1. β-Si3N4(0001) with 6.0 NH2 and 6.0 NH per nm², then modified (added HCl: 2.7 per nm²), recoil ejection of NH4 from the surface, kick along the outward normal to the group NH4 as a whole, which has no covalent bonds to the surface and whose N lies 1.01 Å below the highest atom, 1.50 nm² cell at 0 K, one trajectory after a recoil of 5.961 eV: r2SCAN molecular dynamics max. displacement in the slab as the NH4 group gets clear 0.09 angstrom
2. amorphous SiO2 with 2.1 OSiMe3 and 2.1 OH per nm², recoil ejection of CH3 from the surface, kick along the outward normal to the group CH3 as a whole, which has 1 C-Si bond to the surface and whose C lies 0.92 Å below the highest atom, 1.45 nm² cell at 0 K, one trajectory after a recoil of 4.962 eV: r2SCAN molecular dynamics (remark: a learned potential made the glass) max. displacement in the slab as the CH3 group gets clear 0.68 angstrom
3. hydroxylated monoclinic HfO2(001), with 7.6 bridging OH per nm², recoil ejection of OH from the surface, kick along the outward normal to the group OH as a whole, which has 2 O-Hf bonds to the surface and whose O lies 0.51 Å below the highest atom, 1.06 nm² cell at 0 K, one trajectory after a recoil of 7.952 eV: r2SCAN molecular dynamics max. displacement in the slab as the OH group gets clear 0.48 angstrom
4. Si(111) with an on-top H monolayer (one per top Si) in which F replaces H at an areal density of 0.9 nm⁻², recoil ejection of SiF from the surface, kick along the outward normal to the group SiF as a whole, which has 3 Si-Si bonds to the surface and whose Si lies 1.63 Å below the highest atom, 1.15 nm² cell at 0 K, one trajectory after a recoil of 8.119 eV: r2SCAN molecular dynamics max. displacement in the slab as the SiF group gets clear 0.34 angstrom
5. Si0.5Ge0.5(100)-(2×1), with one H on each dimer atom, then modified (added HCl: 1.6 per nm²), recoil ejection of GeH2 from the surface, kick along the outward normal to the group GeH2 as a whole, which has 1 Ge-Ge and 1 Ge-Si bonds to the surface and whose Ge lies 1.82 Å below the highest atom, 1.22 nm² cell at 0 K, one trajectory after a recoil of 5.786 eV: r2SCAN molecular dynamics max. displacement in the slab as the GeH2 group gets clear 0.58 angstrom